## BN, Al migration by the interstitial mechanism, zinc-blende, charge +3
HSE06 results
remark: this method missed its lab check
activation energy for 3D migration: 2.67 eV

## (0 2 1) CoPd surface (Cmcm), terminated by Co over Pd
r2SCAN results
directionally averaged tensile surface stress: 1.6 N/m

## hafnium disulfide (HfS2) (P6_3/mmc)
HSE06 results
calculated monolayer energy gap: 2.12 eV

## CuAl3As2Se2 (P-4m2), substitutional F impurity at the Se site, in the growth that favours it most
r2SCAN with HSE06 band edges results
defect formation enthalpy with the Fermi energy at midgap: 2.39 eV

## (1 1 1) UNi4Sn surface (F-43m), terminated by 3 Ni over U
r2SCAN results
workfunction: 4.85 eV

## tetragonal tin monoxide, Cl diffusing interstitially, +1 charge state
RPA+ on r2SCAN's orbitals results
remark: this method missed its lab check
migration barrier in the (0 0 1) plane: 1.22 eV

## chromium silicon telluride (CrSiTe3) (R-3)
r2SCAN+rVV10 results
electron affinity (EA) of a single layer: 4.43 eV
single-layer total magnetization: 3 μB per formula unit
out-of-plane distance between a layer's outermost nuclei: 3.46 Å
layer strain upon isolation from the bulk: -0.3 %
d_interlayer (bulk): 6.95 Å
closest atomic contact between neighboring layers: 4.14 Å

## BaAu2SnS4 (C222_1), substitutional La impurity at the Ba site
DD-RSH-CAM results
(+1/-1) charge transition level above the VBM: 1.54 eV
(+1/-1) charge transition level below the CBM: 0.28 eV

## Ag2CdSiTe2Se2 (C2), (001) surface, ending in half a plane of Cd over Te, from the bulk band edges
r2SCAN+rVV10 results
electron affinity χ: 4.55 eV

## zinc-blende GaP (F-43m), O on P's site next to a vacancy of P
HSE06 results
remark: O_P–v_P(-1) can rearrange into a lower defect; the host may rearrange around O_P–v_P(-1); O_P–v_P can rearrange into a lower defect
net spin moment at charge -1: 1 μB

## (0 0 1) K4(H6TeO6)(P4O12)·2H2O surface (C2/c), terminated by H over O, KHO (out of KH2O3) and OP, from the bulk band edges
HSE06 results
E_vac − E_VBM: 8.05 eV

## B-tantalum pentoxide, substitutional Au impurity at the Ta site, in the growth that favours it most
r2SCAN with HSE06 band edges results
defect formation energy of the -4 charge state for EF at the valence band edge: 15.39 eV

## (1 0 -1) CaLa2PtO6 surface (P2_1/c), terminated by O over O, O and La
r2SCAN results
calculated forbidden gap width at the crystal surface: 0.95 eV

## In2SnO5 (Cmcm), small electron polaron
r2SCAN results
remark: no self-trapped carrier was found
self-trapping energy: 0.00 eV

## (1 0 0) IrCuZn2 surface (P4/mmm), terminated by half a plane of CuZn over IrZn
r2SCAN results
directionally averaged tensile surface stress: 1.9 N/m

## (10-14) NaNdSe2 surface (R-3m), terminated by NaNdSe2 over NaNdSe2, from the bulk band edges
HSE06 results
remark: 4f levels left out
E_vac − E_VBM: 5.50 eV

## (0 1 0) brannerite-type magnesium metavanadate surface, terminated by MgV2O6 over MgV2O6
r2SCAN results
outward displacement of the outermost Mg atoms relative to the slab centre: -0.19 Å
outward displacement of the outermost V atoms relative to the slab centre: -0.16 Å

## ZrSiO4 (I41/amd), Al on Si's site next to N on O's site
HSE06 results
remark: shallow levels aren't counted
most negative thermodynamically stable charge state: -2 e

## Pb0.738Ti0.262O2 (P4_2/mnm), random substitutional alloy
r2SCAN results
volume: 13.1 Å3/atom

## (1 1 0) BeCdSi2P4 surface (I-4), terminated by CdSiP2 over P, from the bulk band edges
HSE06 results
E_vac − E_VBM: 5.72 eV

## Rb3Pr3P4S16 (P-1), substitutional F impurity at the S site, site 2i at 0.27 0.08 0.7, in the growth that favours it most
r2SCAN+rVV10 with HSE06 band edges results
defect formation enthalpy with the Fermi energy at midgap: 1.42 eV

## IrO3 (R-3c)
r2SCAN results
calculated VBM–CBM gap: 0.00 eV

## (1 0 0) Nb3Ru5B2 surface (P4/mbm), terminated by B over Ru
r2SCAN results
workfunction: 4.56 eV

## (0001) PtZn2Ga surface (P6_3/mmc), terminated by Zn over PtGa
r2SCAN results
workfunction: 4.12 eV

## TlTaS3 (Pnma), small electron polaron
r2SCAN results
remark: no self-trapped carrier was found
self-trapping energy: 0.00 eV

## (21-30) Rb2PtC2 surface (P-3m1), terminated by Rb over PtC2, from the bulk band edges
HSE06 results
electron affinity χ: 1.26 eV

## CuScHfSe4 (Imma), substitutional Mg impurity at the Sc site, in the growth that favours it most
r2SCAN with HSE06 band edges results
defect formation energy of the 0 charge state for EF at the valence band edge: 0.69 eV
defect formation energy of the -1 charge state for EF at the valence band edge: 0.70 eV

## Nb2MoO8 (P1), native Mo interstitial
r2SCAN with HSE06 band edges results
remark: further charges may be stable
zero-phonon energy for hole capture at a centre of charge +5: 1.69 eV
Franck-Condon shift dFC for capture of a hole by a center of charge +5: 1.26 eV
mean phonon energy ħω for hole capture at q = +5: 65 meV
ΔEb (classical, nonradiative hole capture, q = +5): 0.04 eV

## Cu2MgSiTe4 (I-42m), Mg vacancy, in the growth that favours it most
r2SCAN+rVV10 with HSE06 band edges results
remark: further charges may be stable
defect formation enthalpy with the Fermi energy at midgap: 0.28 eV

## (1 0 0) YCoC surface (P4_2/mmc), terminated by Co2C over Y2C and, on the other side, terminated by Y2C over Co2C
r2SCAN results
surface energy averaged over both terminations: 2.15 J m⁻²
mean direction-averaged surface stress (tensile positive): 1.1 N/m

## moganite (SiO2) (C2/c), (110) surface, ending in Si over O
r2SCAN results
surface energy γ: 1.67 J m⁻²
experimental value: SiO2 (amorphous): mean surface energy 0.26 J/m² (siloxane (Si-O-Si) surface)

## AgInSeS (Cc), Ag vacancy, in the growth that favours it most
r2SCAN+rVV10 with HSE06 band edges results
defect formation energy of the 0 charge state for EF at the valence band edge: 1.11 eV
defect formation energy of the -1 charge state for EF at the valence band edge: 1.17 eV